Calculated properties

PBE+D3(BJ) gives zinc-blende ZnS in F-43m a direction-averaged optical dielectric constant of 5.914, a directionally averaged long-wavelength refractive index of 2.432 and a birefringence (ne − no) of 0.000. Measurements on ZnS (F-43m) find an electronic permittivity of 5.14 (zincblende) and a refractive index of 2.35 (cubic, at 633 nm, bulk, mean index). Measurements on ZnS (wurtzite, P63mc) find a size of the birefringence of 0.004 (single crystal, at 1400 nm).